Mg2HgZnTe2Se2 in Pmm2 was studied in r²SCAN+D3(BJ) (remark: doubtful: it includes the strain energy of another functional's geometry), where its energy of mixing from Mg2HgZnTe4 and Mg2HgZnSe4 in the Pmm2 structure equals 18.49 meV/atom.
Within PBEsol+DMFT, BeHgMnSe3 in No. 44 (at the lattice parameters of BeHgCdSe3) is found to have a largest lasting moment of a d shell in the paramagnet of 4.821 μB and a largest instantaneous moment of a d shell of 4.840 μB.
Within r²SCAN+SOC, ScPtIn in No. 189 is found to have a calculated band gap of 0.00 eV.
Within DFT-PBEsol, Nb5Ga in No. 10 (uniaxial strain ε = +0.75% along [100]) (remark: doubtful: it relaxed to a cell whose proportions differ from the given one's by over 8%) is found to have a lowest optical phonon at the zone centre (negative if imaginary) of 93.21 cm⁻¹.
Within DFT-r2SCAN, WCu3 in No. 221 (at the lattice parameters of WRu3) is found to have a lowest optical phonon at the zone centre (negative if imaginary) of 92.89 cm⁻¹.
Within CHGNet 0.3.0 (machine-learned potential), Sn3SeTe2 in No. 164 (at the lattice parameters of Ge3SeTe2) is found to have a lowest optical phonon at the zone centre (negative if imaginary) of 48.49 cm⁻¹.
Within DFT-r2SCAN, MgHg4STe4 in No. 119 is found to have a lowest optical phonon at the zone centre (negative if imaginary) of 10.33 cm⁻¹.
Hg7Cu in Fmmm was studied in DFT-r2SCAN, where its energy of formation equals 0.14 eV/atom.
Within DFT-r2SCAN, Nb2VN3 in Amm2 is found to have a volume of 10.1 Å³/atom.
Ta4NiAl in No. 97 was studied in EAM (force field), where its bulk modulus equals 151 GPa.
CaAgIn in No. 139 was studied in PET-OMat-S (machine-learned potential), where its elastic constant C44 equals 14.86 GPa, its Poisson's ratio (Hill average) equals 0.297, its longitudinal speed of sound in a polycrystal equals 3.523 km/s, its transverse speed of sound in a polycrystal equals 1.892 km/s and its elastic Debye temperature equals 209.8 K.
Within optPBE-vdW, P2Te5 in No. 43 (remark: doubtful: it relaxed to a cell whose proportions differ from the given one's by over 8%) is found to have a calculated band gap of 0.69 eV.
Within DFT-HSE06, B4AsP3 in No. 8 is found to have a volume of 12.1 Å³/atom.
Sc2TiAlC in No. 123 was studied in rev-vdW-DF2, where its density of states within about 0.2 eV of the Fermi level equals 0.485 states/eV per atom.
Ba2RuZnO6 in No. 225 (uniaxial strain ε = +2% along [111]) was studied in DFT-PBEsol (remark: not the ground state), where its volume equals 13.0 Å³/atom.
Within HSEsol+SOC, Au3Ag2Sn in R32 is found to have a density of states within about 0.2 eV of the Fermi level of 0.185 states/eV per atom.
FeAu2Cu in No. 123 was studied in DFT-PBEsol, where its calculated band gap equals 0.00 eV.
Within DFT-r2SCAN, CsRb5Cl2Br4 in No. 12 is found to have a volume of 40.8 Å³/atom.
NaRhTe2 in P-3m1 was studied in optB86b-vdW, where its volume equals 25.0 Å³/atom.
EuNiGe3 in I4mm was studied in DFT-r2SCAN, where its density of states within about 0.2 eV of the Fermi level equals 0.501 states/eV per atom, its spin polarisation near the Fermi level equals 37.14 % and its largest spin moment on one atom equals 6.801 μB.
Within DFT-HSE06, AgIn2SbTe2 in No. 119 is found to have a calculated band gap of 0.48 eV.
Within DFT-HSE06, Co9Al2Ga in No. 71 (remark: doubtful: the cell isn't fully relaxed) is found to have a calculated band gap of 0.00 eV.
Within DFT-PBEsol, PbSi4C in No. 44 is found to have a density of states within about 0.2 eV of the Fermi level of 0.288 states/eV per atom.
Hf3V2In in Cmmm was studied in DFT-HSE06, where its lowest optical phonon at the zone centre (negative if imaginary) equals 42.49 cm⁻¹.
Ba3Hg2Cd2As4 in P-3m1 was studied in DFT-HSE06, where its bulk modulus equals 42 GPa.
ScZrSi2P2 in No. 99 was studied in DFT-r2SCAN, where its volume equals 17.3 Å³/atom.
InGa3P2As2 in No. 156 (under 1 GPa) was studied in DFT (LDA), where its calculated band gap equals 0.60 eV.
In2Ga2AsP3 in No. 160 (under 1 GPa) was studied in DFT-HSE06, where its calculated smallest direct gap equals 0.791 eV.
Within DFT-HSE06, NiSi2 in Fm-3m (+1.2% biaxial strain in the (111) plane) is found to have a calculated band gap of 0.00 eV.
YAP (YAlO3) ((001)-plane biaxial strain: -2.4%, cell clamped out of plane) was studied in DFT (LDA), where its calculated smallest direct gap equals 5.392 eV.
ZrNbAlC in No. 187 was studied in SevenNet-0 (machine-learned potential), where its energy of formation equals -0.61 eV/atom.
Ca4AsTe2Cl in No. 139 was studied in DFT-r2SCAN (remark: doubtful), where its mean electron mass equals 0.38 m_e.